DFT results

A sheet of TaMoS2Se2 (+2% uniaxial strain along a shortest lattice vector) was studied in r2SCAN+rVV10, where its calculated band gap equals 0.00 eV. Within PBEsol, BaNa2GeSSe3 [P1] (remark: doubtful: it relaxed to a cell whose proportions differ from the given one's by over 8%) is found to have a formation energy of -1.12 eV/atom.